formula	case	theory	remark	log10 k_fwd (s⁻¹) at 200 °C	log10 k_fwd (s⁻¹) at 300 °C	log10 k_fwd (s⁻¹) at 400 °C
the reaction CH3CH(CH3)OH* → CH3CH(CH2)OH* + H* on Ru(0001) precovered with 1.3 dmpd per nm²	1.59 nm² cell, dmpd: 2,4-dimethylpentadienyl	harmonic transition-state theory on optB88-vdW//rev-vdW-DF2	the same calculation in rev-vdW-DF2 missed its lab check on clean surfaces' barriers; may be too fast, as any rise to the separated fragments isn't counted	4.9	6.1	7.0